Q: What does optB88-vdW//rev-vdW-DF2 give for the reaction HCO* → CO* + H* on Ru(10-15) (remark: the same calculation in rev-vdW-DF2 missed its lab check)?
A: The activation barrier relative to the adsorbed reactant is 0.08 eV.

Task: estimate the RPBE//rev-vdW-DF2 result for the reaction Si2H6* → 2 SiH3* on Mo(110) precovered with 7.1 F per nm² (1.12 nm² cell) (remark: the layer rearranges into a higher form than its reference, and a lower one may exist; an adsorbate has partly split; an adsorbed state may be short-lived; it may split as it lands; further bonds break past the saddle).
Answer: activation barrier relative to the adsorbed reactant 0.26 eV

Task: estimate the r2SCAN+rVV10//rev-vdW-DF2 result for the reaction CH3C(O)CC(CH3)O* → CH3C(C)O* + CH3CO* on Ir(111) (remark: the same calculation in rev-vdW-DF2 missed its lab check).
Answer: activation barrier relative to the adsorbed reactant 0.74 eV

Task: estimate the r2SCAN+rVV10//rev-vdW-DF2 result for the reaction cyclo[C(C)CCHCHCH]* → CCHCHCHCC* on Al/Ni-terminated NiAl(110) (remark: the same calculation in rev-vdW-DF2 missed its lab check).
Answer: activation barrier relative to the adsorbed reactant 0.61 eV